Calculated properties

Formula & System & Functional & Remark & Binding energy of the W 4f7/2 photoemission line (zero at the Fermi level, calibrated using one measured line) [eV] & W 4f7/2 relative binding energy (substrate line set to zero) [eV] \\
\hline
clean W(110) & surface W atom (bonded to 10 W, and to F of the adsorbate; 0.1 Å above the adsorbate-free surface's top heavy atom; one of 4 alike) beside reacted CF3 (split into CF (on W) and 2 × F (on W)), at a coverage of 0.88/nm² & PBEsol ΔSCF on r²SCAN+rVV10 geometries & its lab check passed, but had no case like this; other products may be lower & 31.41 & 0.02 \\